Calculated properties

formula & case & method & remark & result \\
\hline
α-cristobalite SiO₂(101) surface with 4.9 single silanol groups per nm² & Ge atom (in Cl3GeH2HfO3; bonded to 3 O, and to O of the surface) of the adsorbed product of the step Ge-O-H* + HfCl4 → Ge-O-HfCl3* + HCl (earlier: GeCl4 binds at O-H and loses Cl as HCl, then H2O replaces the grafted group's Cl with OH, releasing HCl (three times)), coverage 0.61 × 10¹⁴ cm⁻² & HSE06 ΔSCF on r²SCAN+rVV10 geometries & not checked against measurements; a 3p hole stands in for the 3d one; the product may have lower forms & core-level Ge 3d5/2 binding-energy shift (relative to Ge bonded to 4 Cl in gaseous GeCl4) -1.59 eV \\
amorphous InGaZnO4 of low density (5.53 g/cm³) & In atom (neighbours O at 2.11, 2.17, 2.18 and 2.27 Å; H at 1.81 Å; nearest metal Zn at 3.00 Å; 1.81 Å from the defect) at an O vacancy holding two H (charge 0; as two H on metals; the missing O was bonded to 4 In; nearest metals In at 2.1 Å, In at 2.3 Å, In at 2.3 Å, In at 2.5 Å and Zn at 3.5 Å) & LAK on r²SCAN geometries & such values missed their lab check, which had only other elements; a learned potential made the glass; the structure isn't a minimum in HSE06 & quadrupole coupling C_Q of ¹¹⁵In 107 MHz; field-gradient asymmetry η 0.81 \\